First-principles data

| crystal | symmetry | functional | result | experiment |
|---|---|---|---|---|
| rock salt BaPo | - | r²SCAN+rVV10 | crystal density 6.30 g/cc; ΔE vs. competing phases -278 meV per atom; cohesive energy (E_coh) 4.20 eV/atom | density 6.3 g/cm³ (halite type) |
| CaMg2Bi2 | P-3m1 | r²SCAN+rVV10 | crystal density 5.68 g/cc; ΔE vs. competing phases -94 meV per atom; cohesive energy (E_coh) 2.88 eV/atom | density 5.8 g/cm³ (Al2CaSi2 type, direct density measurement) |
| tetragonal Ba₃Mo₂O₇ | I4/mmm, tetragonal | r²SCAN | crystal density 6.68 g/cc; ΔE vs. competing phases -5 meV per atom; cohesive energy (E_coh) 5.79 eV/atom | - |
| orthorhombic SrAuIn | Pnma, orthorhombic | r²SCAN+rVV10 | crystal density 8.58 g/cc; ΔE vs. competing phases -35 meV per atom; cohesive energy (E_coh) 3.54 eV/atom; density of states at the Fermi level 0.37 per eV per atom | - |
| pyrite-type MgTe₂ | - | r²SCAN | crystal density 5.22 g/cc; ΔE vs. competing phases -6 meV per atom; cohesive energy (E_coh) 2.80 eV/atom | - |
| monoclinic Hf₂ZrO | Cc, monoclinic | r²SCAN+rVV10 | crystal density 11.16 g/cc; ΔE vs. competing phases 5 meV per atom; cohesive energy (E_coh) 7.07 eV/atom; density of states at the Fermi level 0.27 per eV per atom | - |
| hexagonal LaHg₂ | P6/mmm, hexagonal | rev-vdW-DF2 | crystal density 11.51 g/cc; ΔE vs. competing phases -17 meV per atom; density of states at the Fermi level 0.75 per eV per atom | - |
| monoclinic NaMg₂Al₆VSi₆O₁₉(BO₃)₃(OH)₃ | Cm, monoclinic | r²SCAN | crystal density 3.11 g/cc; ΔE vs. competing phases -12 meV per atom; cohesive energy (E_coh) 6.14 eV/atom | - |
| monoclinic Li₄Ni₃Ti₅O₁₆ | Cm, monoclinic | r²SCAN+U | crystal density 4.17 g/cc; ΔE vs. competing phases 35 meV per atom | - |
| Pd8Ge | I4/mmm | r²SCAN | crystal density 11.51 g/cc; ΔE vs. competing phases 42 meV per atom; cohesive energy (E_coh) 4.24 eV/atom; density of states at the Fermi level 1.16 per eV per atom | - |
| tetragonal Ba₄CaTi₅O₁₅ | P4/mmm, tetragonal | r²SCAN | crystal density 5.69 g/cc; ΔE vs. competing phases 22 meV per atom; cohesive energy (E_coh) 6.44 eV/atom | - |
| cubic Ba₂FeUO₆ | Fm3̄m, cubic | r²SCAN+U | crystal density 7.50 g/cc; ΔE vs. competing phases -39 meV per atom | - |
| triclinic CaFeV(P₂O₇)₂ | P1, triclinic | r²SCAN+U | crystal density 3.12 g/cc; ΔE vs. competing phases 19 meV per atom | - |
| rhombohedral Sc₂O₃ | R3̄c, rhombohedral | r²SCAN | crystal density 3.93 g/cc; ΔE vs. competing phases 38 meV per atom; cohesive energy (E_coh) 7.12 eV/atom | Sc2O3 (Ia-3): cohesive energy 7.07 eV per atom (heats of formation); Sc2O3 (cubic, Ia-3): density 3.86 g/cm³ (293 K) |
| monoclinic Y₆N₅ | C2/m, monoclinic | r²SCAN | crystal density 5.61 g/cc; ΔE vs. competing phases 10 meV per atom; cohesive energy (E_coh) 6.20 eV/atom; density of states at the Fermi level 0.19 per eV per atom | - |
| trigonal LiMgAlF₆ | P321, trigonal | r²SCAN+rVV10 | crystal density 3.24 g/cc; ΔE vs. competing phases -15 meV per atom; cohesive energy (E_coh) 5.14 eV/atom | - |
| Zr3RhN | Cmcm | r²SCAN | crystal density 7.70 g/cc; ΔE vs. competing phases -6 meV per atom; cohesive energy (E_coh) 6.66 eV/atom; density of states at the Fermi level 0.52 per eV per atom | - |
| anhydrite (CaSO₄) | Cmcm, orthorhombic | r²SCAN+rVV10 | crystal density 3.02 g/cc; ΔE vs. competing phases -272 meV per atom; cohesive energy (E_coh) 5.23 eV/atom | density 2.96 g/cm³ (orthorhombic, 298 K), cohesive energy 2887.8 kJ/mol (298 K, standard enthalpy of atomisation) |
| monoclinic Sb₄Te₃Se₃ | P2₁/m, monoclinic | r²SCAN+rVV10 | crystal density 5.98 g/cc; ΔE vs. competing phases 34 meV per atom; cohesive energy (E_coh) 2.86 eV/atom | - |
| orthorhombic Cs₂MgH₄ | Pnma, orthorhombic | r²SCAN+rVV10 | crystal density 3.10 g/cc; ΔE vs. competing phases 13 meV per atom; cohesive energy (E_coh) 2.17 eV/atom | - |
| orthorhombic PdPt₄ | Immm, orthorhombic | r²SCAN | crystal density 19.35 g/cc; ΔE vs. competing phases 6 meV per atom; cohesive energy (E_coh) 5.38 eV/atom; density of states at the Fermi level 1.60 per eV per atom | - |
| tetragonal RbLaTa₂O₇ | P4/mmm, tetragonal | r²SCAN | crystal density 6.87 g/cc; ΔE vs. competing phases 14 meV per atom; cohesive energy (E_coh) 6.88 eV/atom | - |
| orthorhombic Y₃NbO₇ | C222₁, orthorhombic | r²SCAN | crystal density 5.35 g/cc; ΔE vs. competing phases 7 meV per atom; cohesive energy (E_coh) 7.16 eV/atom | - |
| Y3CTe | Cmcm | r²SCAN | crystal density 5.74 g/cc; ΔE vs. competing phases -21 meV per atom; cohesive energy (E_coh) 5.35 eV/atom; density of states at the Fermi level 0.52 per eV per atom | - |